First-principles data

monoclinic HgPtCl6 (space group #12), +3% strain along the [001] axis, no transverse cell relaxation
functional: HSE06+D3
avg. NN distance rNN: 2.353 Å
shortest Hg–X distance (X in the first shell): 2.604 Å
maximum first-shell Hg–neighbour separation r_max: 3.022 Å

orthorhombic VNiSi (space group #74), lattice parameters set to NbNiSi values
functional: DFT-r2SCAN
avg. NN distance rNN: 2.505 Å
mean V-site bond distance (CN = 16): 2.843 Å

cubic LaAgAlIn (space group #216), lattice parameters set to LaAgZnIn values
functional: DFT-r2SCAN
avg. NN distance rNN: 3.086 Å
mean Al-site bond distance (CN = 8): 3.086 Å

tetragonal ScSbSe (space group #139), lattice parameters set to ScAsSe values
functional: DFT-PBEsol
avg. NN distance rNN: 2.683 Å
mean Sb-site bond distance (CN = 4): 2.624 Å

trigonal SnI2 (space group #156), shear strain of +2.25% between the [0001] and [1-100] directions
functional: r2SCAN+rVV10
avg. NN distance rNN: 3.179 Å
shortest I–X distance (X in the first shell): 3.176 Å
maximum first-shell I–neighbour separation r_max: 3.192 Å

MgAl2HfO6 (space group R3), on the lattice of MgGa2HfO6
functional: DFT-HSE06
avg. NN distance rNN: 1.940 Å
mean Al-site bond distance (CN = 6): 1.989 Å

YCu2GeAs (space group I4mm), on the lattice of YRu2GeAs
functional: DFT-r2SCAN
avg. NN distance rNN: 2.573 Å
mean Cu-site bond distance (CN = 4): 2.445 Å

HfRuIrGa (space group F-43m), on the lattice of TiRuIrGa
functional: DFT-r2SCAN
avg. NN distance rNN: 2.633 Å
mean Hf-site bond distance (CN = 8): 2.633 Å

monoclinic Cs2Ga2As2O (space group #12), shear strain of +2.25% between the [100] and [010] directions
functional: DFT-HSE06
avg. NN distance rNN: 2.443 Å
shortest Ga–X distance (X in the first shell): 1.872 Å
maximum first-shell Ga–neighbour separation r_max: 1.872 Å

hexagonal K3P (space group #194), under biaxial strain of +3.6% in the (0001) plane, other dimensions fixed
functional: DFT-r2SCAN
avg. NN distance rNN: 3.321 Å
shortest K–X distance (X in the first shell): 3.297 Å
maximum first-shell K–neighbour separation r_max: 3.807 Å

hexagonal Ga2TeSe (space group #187), +2.4% strain along the [11-20] axis, no transverse cell relaxation
functional: HSE06+D3
avg. NN distance rNN: 2.510 Å
shortest Se–X distance (X in the first shell): 2.510 Å
maximum first-shell Se–neighbour separation r_max: 2.532 Å

kesterite Cu2ZnSnS4, under biaxial strain of +3.6% in the (001) plane, other dimensions fixed
functional: DFT-r2SCAN
avg. NN distance rNN: 2.382 Å
shortest Sn–X distance (X in the first shell): 2.479 Å
maximum first-shell Sn–neighbour separation r_max: 2.479 Å

tetragonal LaY4Cu (space group #123), lattice parameters set to LaY4Ag values
functional: DFT-PBEsol
avg. NN distance rNN: 3.295 Å
mean Cu-site bond distance (CN = 8): 3.013 Å

Y3IrNi2Al3 (space group P-62m), on the lattice of Y3IrPd2Al3
functional: DFT-r2SCAN
avg. NN distance rNN: 2.769 Å
mean Ni-site bond distance (CN = 9): 2.890 Å

rhombohedral SrCdAsI (space group #166), under biaxial strain of +2% in the (0001) plane, other dimensions fixed
functional: r2SCAN+D3(BJ)
avg. NN distance rNN: 3.013 Å
shortest Cd–X distance (X in the first shell): 2.784 Å
maximum first-shell Cd–neighbour separation r_max: 2.792 Å

monoclinic Zr2SSe2Te (space group #6), +2.4% strain along the [001] axis, no transverse cell relaxation
functional: r2SCAN+D3(BJ)
avg. NN distance rNN: 2.670 Å
shortest Se–X distance (X in the first shell): 2.675 Å
maximum first-shell Se–neighbour separation r_max: 2.714 Å